At the ωB97M-V without VV10//ωB97X-D3(BJ) level, gaseous HfCp(NMe2) (name: (cyclopentadienyl)(dimethylamido)hafnium) (remark: not checked against measurements; spin-contaminated) shows a mean static electronic polarizability of 22.1 Å³.

According to r2SCAN on HSE06 geometries, the point defect Al_Sn in rutile SnO₂ (charge 0, spin 1/2, about C2v symmetry, nucleus: Sn with 6 O at 2.03 to 2.21 Å, 2.21 Å from the atom with the most spin, mean of 2 alike) has a net spin on the atom (in its Voronoi cell) of -0.007 electrons.

At the RPBE//rev-vdW-DF2 level, Ti(CH₃)Cl₃(ads) → Ti(CH₃)Cl₂(ads) + Cl(ads) on Si-terminated C54-phase TiSi₂(111) shows an activation barrier from the adsorbed reactant of 0.89 eV and an energy of the transition state relative to the gas-phase reactant of 0.98 eV.

According to r2SCAN+rVV10, a freestanding Hf₀.₅Zr₀.₅O₂ membrane with (111) faces and 5 cation layers, derived from the polar oIII polymorph (Pca2_1) (spontaneous polarization along c, Hf/Zr/Hf/Zr plane sequence, bare slab) (remark: not checked against measurements) has an effective coordination number in cation layer 1 (counted from the polarization's positive face) of 5.6, an effective coordination number in cation layer 2 (counted from the polarization's positive face) of 6.6, an effective coordination number in cation layer 3 (counted from the polarization's positive face) of 6.6, an effective coordination number in cation layer 4 (counted from the polarization's positive face) of 6.6 and an effective coordination number in cation layer 5 (counted from the polarization's positive face) of 5.7.

According to PBEsol ΔSCF on r2SCAN geometries, Tc on Si's site in beta-Si3N4 [P63/m] (charge -1, atom: N with 2 Si at 1.66 to 1.67 Å and 1 Tc at 1.97 Å, 2.0 Å from the defect) (remark: such values missed their lab check) has a core-level N 1s binding-energy shift (relative to the same site in the perfect crystal) of -1.58 eV and a core-level N 1s binding-energy shift (relative to the mean over N's sites in the perfect crystal) of -1.48 eV.

At the LDA level, cation–anion codoped Pca2₁ ZrO₂ (La on 12.5% of cation sites, F on 6.25% of anion sites) (0 GPa, Zr₂₈La₄O₆₀F₄ quasirandom supercell, single configuration) (remark: not checked against measurements) shows a Hill bulk modulus of 207 GPa and a Hill shear modulus of 91 GPa.

According to harmonic transition-state theory on optB88-vdW//rev-vdW-DF2, the surface step cyclo[C(CH₂CH₃)(SiCl₃)CHCHCHCH]* → cyclo[C(CH₂CH₃)(SiCl₂)CHCHCHCH]* + Cl* on the Ni-terminated δ-Ni₂Si(100) surface, axes b < a < c (remark: the same calculation in rev-vdW-DF2 missed its lab check on barriers) has a log10 of the forward rate constant in s⁻¹ (200 °C) of 4.1, a log10 of the forward rate constant in s⁻¹ (300 °C) of 5.5, a log10 of the forward rate constant in s⁻¹ (400 °C) of 6.5, a log10 of the backward rate constant in s⁻¹ (300 °C, per site at unit coverages) of -4.9 and a log10 of the reaction probability per collision from the gas (300 °C) of 0.0.

At the HSE06 level, fluorine substituting for oxygen in amorphous indium gallium zinc oxide (In:Ga:Zn = 3:1:2) (mean of the values at the individual sites) (remark: a learned potential made the glass; not checked against measurements; some sites trap no further electrons; some of its traps are shallow in r2SCAN, and may ionise in a larger cell) shows a transition level below conduction band (+1/-1) of -0.84 eV.

According to PBEsol, Pbcn-HfO₂ containing 12.5 at.% Nb (cation basis) and 6.25 at.% N (anion basis) (0 GPa, Hf₂₈Nb₄O₆₀N₄ quasirandom supercell, single configuration) (remark: not checked against measurements) has an energy relative to the polar Pca21 phase of 58.7 meV per formula unit.

At the ωB97M-V//ωB97X-D3(BJ) level, gaseous W(OMe) (name: methoxotungsten) (remark: a ground state's spin is unsure) shows a ground-state spin multiplicity of 4.

According to HISS, V_O in a-In-Ga-Zn-O (In:Ga:Zn = 2:1:2) (over 27 sampled electron-trap-capable sites, EC − EF = 0 eV) (remark: a learned potential made the glass; not checked against measurements) has a share of sites whose stable charge is +2 of 63 % and a share of sites whose stable charge is 0 of 37 %.

At the HSE06 on r2SCAN geometries level, an O atom (bonded to 1 In, 1 Ga and 1 Zn at 1.80 to 2.08 Å) in amorphous In-Ga-Zn oxide (In:Ga:Zn = 1:1:2) (defect-free, quenched sample 2) (remark: such values missed their lab check; a learned potential made the glass) shows a quadrupole coupling C_Q of ¹⁷O of 5.46 MHz.

At the r2SCAN+rVV10 level, a single Pd atom on unsupported pristine monolayer hexagonal BN at 6% equibiaxial tensile strain (landing site, 72 atoms in the sheet supercell) shows a highest filled level relative to the vacuum (on the atom's side) of -5.02 eV and a lowest empty level relative to the vacuum (on the atom's side) of -2.53 eV.

At the HSE06 level, O-deficient site (V_O) with added N close to the a-Al₂O₃/a-InGaZnO₄ interface (2.0 Å deep in a-Al₂O₃, measured from interface 2) (remark: one site in one model) shows a net spin moment (charge state -1) of 0.00 μB, a length of the N atom's shortest bond, to Al (charge state -1) of 1.784 Å and an intrinsic atomic orbital (IAO) charge of the N atom (charge state -1) of -1.16 e.

At the RPBE//r2SCAN+rVV10 level, the reaction BuSH → C4H9S* + H* (by C-H scission; BuSH = butanethiol) on clean Ir(111) (A = 1.02 nm² per cell) (remark: not checked against measurements) shows a reaction energy (from the separated reactants to the adsorbed products, with the surface annealed) of -0.04 eV.

At the optB88-vdW//rev-vdW-DF2 level, cyclo[CCCHCHCHCHCHCH] adsorbed on Si-terminated IrSi(011) (axes b < a < c) (remark: the same calculation in rev-vdW-DF2 missed its lab check) shows a formation energy (against CH4(g) and H2(g)) of 9.76 eV.